First-principles data

Fm-3m CaF₂(110)/F-43m GaAs(110) heterojunction by r2SCAN+rVV10 with HSE06 band edges => valence band offset Ev(CaF₂) − Ev(GaAs) -5.63 eV, conduction band offset Ec(CaF₂) − Ec(GaAs) 2.55 eV
I-42d CuInTe₂(110)/I-42d AgAlTe₂(110) heterojunction by r2SCAN+rVV10 with HSE06 band edges => valence band offset Ev(CuInTe₂) − Ev(AgAlTe₂) 0.442 eV, conduction band offset Ec(CuInTe₂) − Ec(AgAlTe₂) -0.689 eV
P6₃/mmc LiNbO₂(0001)/Fm-3m MgO(100) heterojunction by r2SCAN+rVV10 with HSE06 band edges => valence band offset Ev(LiNbO₂) − Ev(MgO) 3.87 eV, conduction band offset Ec(LiNbO₂) − Ec(MgO) -0.465 eV
R-3m Ca₂AsI(10-14)/P6₃/mmc Na₃As(0001) heterojunction, lattice match 3 by r2SCAN+rVV10 with HSE06 band edges => valence band offset Ev(Ca₂AsI) − Ev(Na₃As) -0.171 eV, conduction band offset Ec(Ca₂AsI) − Ec(Na₃As) 1.22 eV
R-3m Bi2Te3(0001) on Pm-3m SrTiO3(110) by r2SCAN+rVV10 with HSE06 band edges => valence band offset Ev(Bi₂Te₃) − Ev(SrTiO₃) 1.75 eV, conduction band offset Ec(Bi₂Te₃) − Ec(SrTiO₃) -1.33 eV
Fm-3m CaF₂(110)/P-4m2 CdZnTe₂(100) [zincblende (110)] heterojunction by r2SCAN+rVV10 with HSE06 band edges => valence band offset Ev(CaF₂) − Ev(CdZnTe₂) -4.72 eV, conduction band offset Ec(CaF₂) − Ec(CdZnTe₂) 3.25 eV
Pmc2₁ ScAlN₂(010) [wurtzite (10-10)]/Cmcm Sr₂Ta₂O₇(010) heterojunction, lattice match 2 by r2SCAN+rVV10 with HSE06 band edges => valence band offset Ev(ScAlN₂) − Ev(Sr₂Ta₂O₇) 3.33 eV, conduction band offset Ec(ScAlN₂) − Ec(Sr₂Ta₂O₇) 3.18 eV
Fm-3m K₂PtCl₆(111)/P6₃/mmc WSe₂(0001) heterojunction by r2SCAN+rVV10 with HSE06 band edges => valence band offset Ev(K₂PtCl₆) − Ev(WSe₂) -2.33 eV, conduction band offset Ec(K₂PtCl₆) − Ec(WSe₂) -0.819 eV
Pnma LaAsTe(001)/Fd-3m Si(110) heterojunction, lattice match 2 by r2SCAN+rVV10 with HSE06 band edges => valence band offset Ev(LaAsTe) − Ev(Si) 0.125 eV, conduction band offset Ec(LaAsTe) − Ec(Si) -0.535 eV
P6₃/mmc TlInS₂(0001)/Fd-3m Si(110) heterojunction, lattice match 4 by r2SCAN+rVV10 with HSE06 band edges => valence band offset Ev(TlInS₂) − Ev(Si) 0.299 eV, conduction band offset Ec(TlInS₂) − Ec(Si) -0.0331 eV
R-3m Ca₂Pt₃O₈(0001)/P6₃/mmc MoTe₂(0001) heterojunction by r2SCAN+rVV10 with HSE06 band edges => valence band offset Ev(Ca₂Pt₃O₈) − Ev(MoTe₂) -0.0758 eV, conduction band offset Ec(Ca₂Pt₃O₈) − Ec(MoTe₂) 1.68 eV
P-4m2 InGaAs2(100) [zincblende (110)] on Fm-3m ZrO2(110) by r2SCAN+rVV10 with HSE06 band edges => valence band offset Ev(InGaAs₂) − Ev(ZrO₂) 2.71 eV, conduction band offset Ec(InGaAs₂) − Ec(ZrO₂) -1.72 eV
I4mm BaSrTi₂O₆(100) [perovskite (110)]/Pna2₁ BiInO₃(100) heterojunction by r2SCAN+rVV10 with HSE06 band edges => valence band offset Ev(BaSrTi₂O₆) − Ev(BiInO₃) -0.329 eV, conduction band offset Ec(BaSrTi₂O₆) − Ec(BiInO₃) -0.862 eV
C2/m AlNbO4(110) on Pnnm RuSb2(010) by r2SCAN+rVV10 with HSE06 band edges => valence band offset Ev(AlNbO₄) − Ev(RuSb₂) -2.66 eV, conduction band offset Ec(AlNbO₄) − Ec(RuSb₂) 1.94 eV
P4₂/mnm RuIn₃(101)/Fd-3m Ge(110) heterojunction by r2SCAN+rVV10 with HSE06 band edges => valence band offset Ev(RuIn₃) − Ev(Ge) -0.293 eV, conduction band offset Ec(RuIn₃) − Ec(Ge) -0.405 eV
Fm-3m AgCl(110) on P42/mnm SnO2(110) by r2SCAN+rVV10 with HSE06 band edges => valence band offset Ev(AgCl) − Ev(SnO₂) 2.13 eV, conduction band offset Ec(AgCl) − Ec(SnO₂) 1.64 eV